Computed values

[CCSD(T)//ωB97X-D3(BJ)] gas-phase bond fission of SiCl2I yielding SiCl2 + I (remark: not checked against measurements): D_0 = 1.30 eV
[B2GP-PLYP-D3(BJ)//ωB97X-D3(BJ)] gas-phase atomization of CH to C + H (remark: not checked against measurements): D_0 = 3.36 eV